First-principles data

compound & space group & functional & result \\
\hline
cubic AgSe$_{2}$ & Pa$\bar{3}$ & r²SCAN & formation energy from the elements -0.1 eV atom⁻¹ \\
cubic Li$_{2}$MgSi & P$\bar{4}$3m & r²SCAN & mean Bader effective charge Q$_{B}$ of Li 0.85 e; mean Bader effective charge Q$_{B}$ of Mg 1.50 e; mean Bader effective charge Q$_{B}$ of Si -3.20 e \\